First-principles data

RPBE predicts that germanium at the Σ5 (310)[001] symmetric tilt grain boundary in bcc molybdenum (1 solute atom per 0.78 nm²) (remark: only its sign in r2SCAN was checked against measurements) has a Rice-Wang change in work of separation per solute atom, solute at its most stable site on either fracture surface (negative if embrittling) of -1.52 eV.
DFT-r2SCAN gives Ti at the fcc Cu Σ7 (321)[-111] symmetric tilt GB (1 solute atom per 0.96 nm²) (remark: only its sign was checked against measurements) a Rice-Wang change in work of separation per solute atom, solute at its most stable site on either fracture surface (negative if embrittling) of 0.24 eV and a change in work of separation per unit area (solute at its most stable site on either fracture surface) of 0.04 J/m^2.
DFT-PBEsol gives Al at the (11-22)[1-100] symmetric tilt grain boundary in hcp Ru (one solute atom per 0.95 nm²) (remark: only its sign in r2SCAN was checked against measurements) a Rice-Wang change in work of separation per solute atom, solute at its most stable site on either fracture surface (negative if embrittling) of -0.98 eV.